First-principles data

formula	space group	method	remark	result
3R-MoSeS	R3m	r2SCAN+rVV10 and r2SCAN	signs depend on the cell's orientation	piezoelectric strain coefficient (d15) -3.6 pC/N; piezoelectric strain coefficient (d22) -3.5 pC/N; piezoelectric strain coefficient (d31) 0.1 pC/N; piezoelectric strain coefficient (d33) -4.2 pC/N
Zr9VO20	P1	r2SCAN+U and HSE06	signs depend on the cell's orientation	piezoelectric strain coefficient (d21) -1.3 pC/N; piezoelectric strain coefficient (d22) 0.9 pC/N; piezoelectric strain coefficient (d23) 1.2 pC/N; piezoelectric strain coefficient (d24) -0.1 pC/N; piezoelectric strain coefficient (d25) -3.1 pC/N; piezoelectric strain coefficient (d26) 0.4 pC/N
Cd4Te3S	Pmm2	r2SCAN+rVV10 and r2SCAN	signs depend on the cell's orientation	piezoelectric strain coefficient (d15) 6.9 pC/N; piezoelectric strain coefficient (d24) -7.1 pC/N; piezoelectric strain coefficient (d31) 3.4 pC/N; piezoelectric strain coefficient (d32) -2.5 pC/N; piezoelectric strain coefficient (d33) -1.0 pC/N
V3S5	P1	r2SCAN+U and PBEsol+U	signs depend on the cell's orientation	piezoelectric strain coefficient (d31) -2.4 pC/N; piezoelectric strain coefficient (d32) 6.2 pC/N; piezoelectric strain coefficient (d33) 5.9 pC/N; piezoelectric strain coefficient (d34) -12.9 pC/N; piezoelectric strain coefficient (d35) -3.4 pC/N; piezoelectric strain coefficient (d36) -5.4 pC/N
LiMgAlH6	P321	r2SCAN meta-GGA	signs depend on the cell's orientation	piezoelectric strain coefficient (d11) -0.2 pC/N; piezoelectric strain coefficient (d14) -2.9 pC/N
BaFe2F8	C2	r2SCAN+U and HSE06	signs depend on the cell's orientation	piezoelectric strain coefficient (d14) -10.8 pC/N; piezoelectric strain coefficient (d16) -6.3 pC/N; piezoelectric strain coefficient (d21) 0.0 pC/N; piezoelectric strain coefficient (d22) 3.0 pC/N; piezoelectric strain coefficient (d23) -1.5 pC/N; piezoelectric strain coefficient (d25) 1.1 pC/N
In2V2O7	Cm	r2SCAN+U and HSE06	signs depend on the cell's orientation	piezoelectric strain coefficient (d31) -2.3 pC/N; piezoelectric strain coefficient (d32) 0.4 pC/N; piezoelectric strain coefficient (d33) 0.5 pC/N; piezoelectric strain coefficient (d35) 5.1 pC/N
Ca4GdO(BO3)3	Cm	r2SCAN and HSE06	signs depend on the cell's orientation	piezoelectric strain coefficient (d31) 2.8 pC/N; piezoelectric strain coefficient (d32) 3.2 pC/N; piezoelectric strain coefficient (d33) -3.5 pC/N; piezoelectric strain coefficient (d35) -0.7 pC/N
CaLaGa3OS6	P21	r2SCAN meta-GGA	signs depend on the cell's orientation	piezoelectric strain coefficient (d14) 2.2 pC/N; piezoelectric strain coefficient (d16) -1.6 pC/N; piezoelectric strain coefficient (d21) -1.3 pC/N; piezoelectric strain coefficient (d22) -0.1 pC/N; piezoelectric strain coefficient (d23) -0.6 pC/N; piezoelectric strain coefficient (d25) 5.2 pC/N
Sr3Co2TaO9	C2	r2SCAN+U and HSE06	signs depend on the cell's orientation	piezoelectric strain coefficient (d14) -30.9 pC/N; piezoelectric strain coefficient (d16) -49.4 pC/N; piezoelectric strain coefficient (d21) 0.2 pC/N; piezoelectric strain coefficient (d22) -1.0 pC/N; piezoelectric strain coefficient (d23) 1.0 pC/N; piezoelectric strain coefficient (d25) 4.0 pC/N
AgAsO2	C2	r2SCAN meta-GGA	signs depend on the cell's orientation	piezoelectric strain coefficient (d34) -1.2 pC/N; piezoelectric strain coefficient (d36) -0.3 pC/N
Hf2Pd2AlSb	I-42d	r2SCAN meta-GGA	signs depend on the cell's orientation	piezoelectric strain coefficient (d14) -4.2 pC/N; piezoelectric strain coefficient (d36) -3.6 pC/N
BeCdGe2P4	I-4	r2SCAN meta-GGA	signs depend on the cell's orientation	piezoelectric strain coefficient (d14) 0.9 pC/N; piezoelectric strain coefficient (d15) 0.1 pC/N; piezoelectric strain coefficient (d31) 0.6 pC/N; piezoelectric strain coefficient (d36) 1.5 pC/N
MoO3	Pc	r2SCAN+rVV10 and r2SCAN	signs depend on the cell's orientation	piezoelectric strain coefficient (d31) -76.1 pC/N; piezoelectric strain coefficient (d32) 34.6 pC/N; piezoelectric strain coefficient (d33) 54.6 pC/N; piezoelectric strain coefficient (d35) 5.8 pC/N
melilite-type K2CoV2O7	-	r2SCAN+U and HSE06	signs depend on the cell's orientation	piezoelectric strain coefficient (d14) 3.9 pC/N; piezoelectric strain coefficient (d36) -3.2 pC/N
SrAlSiH	P3m1	r2SCAN meta-GGA	signs depend on the cell's orientation	piezoelectric strain coefficient (d15) -0.3 pC/N; piezoelectric strain coefficient (d22) 2.8 pC/N; piezoelectric strain coefficient (d31) 0.4 pC/N; piezoelectric strain coefficient (d33) -8.9 pC/N